DFT results

Formula, Symmetry, System, Method, Remark, Minimum Ti–N distance at maximum stress among atoms that are neighbors in the unstrained crystal [angstrom], max. Ti-N interatomic distance at max. stress (zero-strain neighbor list) [angstrom]
TiN, No. 225, "tensile loading in the [221] direction, uniaxial stress state", r2SCAN, past the first instability in r2SCAN, 2.01, 2.42